Simulation summary

Crystal	Case	Method	Remark	Activation barrier from the separately adsorbed reactants [eV]
reaction Ru(cod)(CO)3* + O* → Ru(CO)3* + cyclo[CH(O)CH2CH2CHCHCH2CH2CH]* on Ru(0001)	cod: 1,5-cyclooctadiene	rev-vdW-DF2	this method missed its lab check; a ligand is bound by another atom than usual; the barrier may be too low, as DFT didn't follow the whole path; a much lower path may exist; only an estimate, as no saddle converged	3.82
reaction Rh(chd)* + O* → Rh* + cyclo[CH(O)CH2CH2CHCHCH]* on Rh(111)	chd: 1,3-cyclohexadiene	RPBE//rev-vdW-DF2	the saddle is only one stage's, and another may be higher; DFT didn't follow the whole path	2.29
reaction Ir(chd)* + O* → Ir* + cyclo[CH(O)CHCH2CH2CHCH]* on Ir(111)	chd: 1,3-cyclohexadiene	rev-vdW-DF2	this method missed its lab check; the saddle is only one stage's, and another may be higher; a much lower path may exist; DFT didn't follow the whole path	2.19
CH3C(CH3)O* + O* -> CH3C(CH2)O* + OH* on Mo (110)	-	rev-vdW-DF2	this method missed its lab check	1.32